triclinic Ni2Mn3V(PO4)6 in P1, triclinic; r²SCAN+U; formation energy -2.22 eV/atom
monoclinic MnP4O11 in P2_1/c, monoclinic; r²SCAN+U shifted to the HSE06 gap; n_b(589 nm) 1.55; n (λ = 589 nm, E at 8° to c) 1.57; refractive index at 589 nm nearly parallel to a* 1.59
monoclinic Rb2MnNp2S6 in C2/m, monoclinic; r²SCAN+rVV10; avg. Bader charge (Rb) 0.82 e; avg. Bader charge (Mn) 1.29 e; avg. Bader charge (Np) 2.05 e; avg. Bader charge (S) -1.17 e
hexagonal Y3Mg3PdPt2 in P-62m, hexagonal; r2SCAN; spectral position of the reflectivity minimum 400 nm; reflectance at the dip 37 %
orthorhombic ZrSi in Pnma, orthorhombic; r2SCAN; reflectance at 450 nm 45 %; reflectance at 550 nm 48 %; reflectance at 633 nm 52 %; reflectance at 650 nm 52 %
monoclinic KSrCuH4 in P2_1/m, monoclinic; HSE06; calculated direct gap E_g^dir 3.79 eV; calculated E_g (with SOC) 3.60 eV
rhombohedral NaNpTeSe in R3m, rhombohedral; r²SCAN+rVV10; Np–Se nearest-neighbor distance 2.96 angstrom; Na–Se nearest-neighbor distance 3.09 angstrom; Np–Te nearest-neighbor distance 3.15 angstrom
Cu5Zn in Cmmm; r2SCAN; σ_abs/V for a small spherical nanoparticle in water at λ = 400–700 nm 29 μm²/μm³; σ_abs/V for a small spherical nanoparticle in water at λ = 700–1350 nm 0.68 μm²/μm³
tetragonal Sc2AgZn2 in P4/mbm, tetragonal; r2SCAN; ε″ (interband, 0.5 eV) 52; ε″ (interband, 0.75 eV) 35; ε″ (interband, 1 eV) 20; ε″ (interband, 1.25 eV) 22; ε″ (interband, 1.5 eV) 25; ε″ (interband, 2 eV) 11
tetragonal Cs3Ca2H7 in I4/mmm, tetragonal; r2SCAN; r2SCAN E_g w/o SOC 3.47 eV
RbLi6OsO6 in R-3m; r2SCAN; cohesive energy E_c including the spin-orbit interaction 4.36 eV/atom
orthorhombic CuPdO3 in Cmmm, orthorhombic; r2SCAN; cell volume per atom 10.6 Å³/atom
orthorhombic ordered ScHf0.5Zr0.5 in Pmm2, orthorhombic; r2SCAN; ε″ (interband, 3 eV) 12; ε″ (interband, 5 eV) 5.6
monoclinic La3Rh2Ge4 in C2/m, monoclinic; r2SCAN; Ge 4s PDOS per atom integrated over occupied states 1.3; centre of gravity of the occupied Ge 4s states with respect to the Fermi energy -8.62 eV; Ge 4p PDOS per atom integrated over occupied states 2.8; centre of gravity of the occupied Ge 4p states with respect to the Fermi energy -2.65 eV
C14H17ClN2OS2 in P-1; r²SCAN+SOC; spin-orbit-induced spin splitting in the valence band 0.00 meV; spin-splitting coefficient α_VB 0.00 eV Å; energy separation of the spin-split conduction bands 0.00 meV; spin-splitting strength α in the conduction band 0.00 eV Å
triclinic C8H16BaN4O9S2 in P-1, triclinic; r²SCAN+rVV10; average volume of barium atoms by Bader partitioning 24.6 Å^3; average volume of carbon atoms by Bader partitioning 7.7 Å^3; average volume of oxygen atoms by Bader partitioning 17.2 Å^3; average volume of nitrogen atoms by Bader partitioning 12.8 Å^3; average volume of hydrogen atoms by Bader partitioning 2.5 Å^3; average volume of sulfur atoms by Bader partitioning 30.1 Å^3
MnIn4SnS8 in R3m; r2SCAN; magnitude of the Mn spin magnetic moment with spin-orbit coupling 4.27 μB; net spin moment with SOC 4.78 μB per formula unit
orthorhombic YRhAs in Pnma, orthorhombic; r2SCAN; Y 4d PDOS per atom integrated over occupied states 2.2; centre of gravity of the occupied Y 4d states with respect to the Fermi energy -2.74 eV; Rh 4d PDOS per atom integrated over occupied states 8.4; centre of gravity of the occupied Rh 4d states with respect to the Fermi energy -2.56 eV; As 4s PDOS per atom integrated over occupied states 1.5; centre of gravity of the occupied As 4s states with respect to the Fermi energy -11.83 eV
Kurrol's salt (NaPO3) in P2_1/c, monoclinic; r2SCAN; avg. Bader charge (Na) 0.91 e; avg. Bader charge (P) 3.86 e; avg. Bader charge (O) -1.59 e
La5Se7 in C2/m; r²SCAN+rVV10; La–Se nearest-neighbor distance 2.93 angstrom
monoclinic Fr3K2H5 in C2/m, monoclinic; HSE06; calculated E_gap 3.07 eV
tetragonal YScPd2 in P4/mmm, tetragonal; r2SCAN; K_0 107 GPa
cubic Sb in Pm-3m, cubic; r²SCAN+rVV10; reflectance at 450 nm 94 %; reflectance at 550 nm 94 %; reflectance at 633 nm 93 %; reflectance at 650 nm 93 %
triclinic SrCaAs2O7 in P-1, triclinic; r2SCAN; As 4s PDOS per atom integrated over occupied states 0.5; band center ε_4s − E_VBM of occupied As states -7.93 eV; As 4p PDOS per atom integrated over occupied states 1.2; band center ε_4p − E_VBM of occupied As states -4.20 eV; O 2p PDOS per atom integrated over occupied states 5.1; band center ε_2p − E_VBM of occupied O states -1.89 eV
monoclinic SrSn3S4 in Pm, monoclinic; r²SCAN+rVV10; m_h* (∥ b) 0.27 m0; hole effective mass m_h* at 15° to the [101] axis 0.51 m0; hole effective mass m_h* at 2° to the [10−1] axis 3.0 m0
Li6PS5I in Cc; r²SCAN shifted to the HSE06 gap; static refractive index n(0) 1.98; ion-clamped dielectric constant 3.94; n at 589 nm 2.04; birefringence Δn at long wavelengths 0.013; refractive-index anisotropy at 589 nm 0.015; Abbe no. 25
Pd4AuBi in C2/m; r2SCAN; second-order elastic constant C11 203 GPa; second-order elastic constant C12 133 GPa; second-order elastic constant C13 105 GPa; second-order elastic constant C22 201 GPa; second-order elastic constant C23 124 GPa; second-order elastic constant C33 213 GPa
triclinic CaAu6Sn in P-1, triclinic; r2SCAN; reflectance at 450 nm 61 %; reflectance at 550 nm 70 %; reflectance at 633 nm 74 %; reflectance at 650 nm 75 %
orthorhombic Y2Si3 in Imm2, orthorhombic; r2SCAN; density of states at the Fermi level 0.26 per eV per atom
Y3InTe6 in Cmc21; HSE06; calculated E_gap 1.36 eV
triclinic C16H14ClNO3S in P1, triclinic; r²SCAN+rVV10; second-order elastic constant C11 15.1 GPa; second-order elastic constant C12 9.6 GPa; second-order elastic constant C13 10.0 GPa; second-order elastic constant C22 21.1 GPa; second-order elastic constant C23 8.9 GPa; second-order elastic constant C33 26.7 GPa
Mg2In8Sn in C2/m; r2SCAN; orbital-resolved DOS at E_F for In 5s (eV⁻¹ per In atom) 0.12; orbital-resolved DOS at E_F for In 5p (eV⁻¹ per In atom) 0.35; orbital-resolved DOS at E_F for Sn 5s (eV⁻¹ per Sn atom) 0.099; orbital-resolved DOS at E_F for Sn 5p (eV⁻¹ per Sn atom) 0.36